Calculated properties

Rb2S(2 1 0) surface (space group Pnma) by r2SCAN+rVV10 => surface energy 0.37 J/m²
Ba5Sb2O2 (space group Cc), (100) surface by r2SCAN+rVV10 (remark: may be polar) => surface energy 0.49 J/m²
SrLa4Al4TiO15(0 1 1) surface (space group Pmma) by DFT-r2SCAN => surface energy 1.51 J/m²
Mg2Ge2As3P(1 0 1) surface (space group C2) by r2SCAN+rVV10 => surface energy 0.84 J/m²
In4S (space group I4/m), (211) surface by r2SCAN+rVV10 => surface energy 0.44 J/m²
anti-PbCl2-type Cs2Se(0 1 0) surface by r2SCAN+rVV10 => surface energy 0.33 J/m²
Y3Sb5O12(1 1 1) surface (space group I-43m) by DFT-r2SCAN => surface energy 0.89 J/m²
Pd5InP(1 1 1) surface (space group P4/mmm) by DFT-r2SCAN => surface energy 1.48 J/m²
Pt2ZnGa (space group P4/mmm), (112) surface by r2SCAN+rVV10 => surface energy 1.57 J/m²
ScPdGa(2 0 1) surface (space group Pnma) by DFT-r2SCAN => surface energy 1.42 J/m²
LiYPdGe2(1 0 3) surface (space group I-4m2) by DFT-r2SCAN => surface energy 1.17 J/m²
Cd6In(1 1 0) surface (space group P4/mmm) by DFT-r2SCAN => surface energy 0.45 J/m²
Ag2CdGeSe4(1 1 0) surface (space group Pna21) by DFT-r2SCAN => surface energy 0.30 J/m²
Ag2NiF6(1 0 1) surface (space group P42/mnm) by DFT-r2SCAN => surface energy 0.46 J/m²
K2Ta3Cl9(0 0 1) surface (space group C2/m) by DFT-r2SCAN => surface energy 0.09 J/m²
HfZrCN(10-14) surface (space group R3m) by DFT-r2SCAN => surface energy 1.67 J/m²
Sc4O (space group Cmce), (110) surface by r2SCAN+rVV10 => surface energy 1.53 J/m²
Rb2Zn5As4 (space group Cmcm), (100) surface by DFT-r2SCAN => surface energy 0.36 J/m²
Nb3W(3 3 1) surface (space group Fm-3m) by DFT-r2SCAN => surface energy 2.68 J/m²
Zn3Al2Te6 (space group R3), (11-20) surface by r2SCAN+rVV10 => surface energy 0.48 J/m²
Dy4GaS2(1 3 0) surface (space group Cmcm) by DFT-r2SCAN => surface energy 0.93 J/m²
Y2Ti2Co15 (space group R-3m), (0001) surface by DFT-r2SCAN => surface energy 2.17 J/m²
B3 CaSe(1 1 0) surface by r2SCAN+rVV10 => surface energy 0.58 J/m²
LiYSiO4(1 0 -2) surface (space group P21/c) by DFT-r2SCAN => surface energy 1.07 J/m²
CaAl2As2O7(0001) surface (space group R32) by DFT-r2SCAN (remark: may be polar) => surface energy 2.07 J/m²
PrCoGe3(1 1 2) surface (space group I4mm), treated as non-magnetic by DFT-r2SCAN => surface energy 1.08 J/m²
Nd2NiO4 (space group P42/ncm), (100) surface by DFT-r2SCAN => surface energy 1.19 J/m²
CuGaTeS(1 0 2) surface (space group I212121) by r2SCAN+rVV10 => surface energy 0.53 J/m²
Cu2ZnSiSe3S (space group Cm), (001) surface by DFT-r2SCAN (remark: may be polar) => surface energy 1.04 J/m²
LaMn2Si2 (space group I4/mmm), (105) surface by DFT-r2SCAN => surface energy 1.38 J/m²
Ag2ZnMnO4 (space group P2/m), (100) surface by r2SCAN+U (remark: may be polar) => surface energy 0.91 J/m²
FeTiTaO6(1 1 0) surface (space group P42nm) by r2SCAN+U => surface energy 0.84 J/m²